According to r²SCAN, HgTi2N (P-3m1) has a V/N of 14.4 Å3/atom. At the r2SCAN+rVV10 level, Sn2YLuBaSe (Pmmn) shows a V/N of 29.1 Å3/atom. At the GGA-PBEsol level, Ti5WAlSnO (Pmn21) shows a V/N of 15.1 Å3/atom. According to r2SCAN+rVV10, Mg6SbAsN2 (Pmma) has a V/N of 15.5 Å3/atom.